Simulation summary

Calculations on loss of PF3 from gas-phase Mo(PF3)4⁺ to form Mo(PF3)3⁺ with ωB97M-V//ωB97X-D3(BJ) (remark: not checked against measurements) yield a dissociation energy at 0 K of 1.33 eV. Calculations on the gas-phase dissociation AlH(SiMe3)⁺ → Al(SiMe3)⁺ + H with ωB97M-V//ωB97X-D3(BJ) (remark: not checked against measurements) yield a dissociation energy at 0 K of 2.82 eV. Calculations on the gas-phase dissociation RhCp(PF3)⁻ → Rh(PF3) + Cp⁻ with ωB97M-V//ωB97X-D3(BJ) (remark: not checked against measurements) yield a dissociation energy at 0 K of 2.76 eV. Calculations on TiI⁻ formation by gas-phase elimination of atomic Cl from TiClI⁻ with ωB97M-V//ωB97X-D3(BJ) (remark: not checked against measurements; a ground state's spin is unsure) yield a dissociation energy at 0 K of 5.15 eV. With ωB97M-V//ωB97X-D3(BJ), we obtain for the gas-phase reaction WO2S⁻ → WOS + O⁻ (remark: not checked against measurements; a ground state's spin is unsure; spin-contaminated) a dissociation energy at 0 K of 8.52 eV. With ωB97M-V//ωB97X-D3(BJ), we obtain for SiHFBr2⁺ → SiHFBr⁺ + Br (gas phase) (remark: not checked against measurements) a dissociation energy at 0 K of 1.29 eV. With ωB97M-V//ωB97X-D3(BJ), we obtain for the gas-phase dissociation nPrNH2⁺ → NH2CH2CH2⁺ (rearranged) + CH3 (parent molecule: propylamine) (remark: not checked against measurements) a dissociation energy at 0 K of 0.34 eV. Calculations on the gas-phase dissociation BMe(OEt)⁻ → B(OEt) + CH3⁻ with ωB97M-V//ωB97X-D3(BJ) (remark: not checked against measurements) yield a dissociation energy at 0 K of 2.42 eV. Calculations on the gas-phase dissociation Mg(NH2)(OtBu)⁻ → Mg(OtBu) + NH2⁻ with ωB97M-V//ωB97X-D3(BJ) (remark: not checked against measurements) yield a dissociation energy at 0 K of 3.15 eV. Calculations on the gas-phase dissociation HfCl2(OMe)2⁻ → HfCl(OMe)2⁻ + Cl with ωB97M-V//ωB97X-D3(BJ) (remark: not checked against measurements) yield a dissociation energy at 0 K of 4.87 eV. Calculations on the gas-phase dissociation GaCl2(NHtBu)⁺ → GaCl2⁺ + NHtBu with ωB97M-V//ωB97X-D3(BJ) (remark: not checked against measurements; the ion is at best metastable) yield a dissociation energy at 0 K of 2.93 eV. With ωB97M-V//ωB97X-D3(BJ), we obtain for the gas-phase dissociation W(C2H4)(CO)5⁻ → W(C2H4)(CO)4⁻ + CO (remark: not checked against measurements; the ion is at best metastable) a dissociation energy at 0 K of 0.23 eV.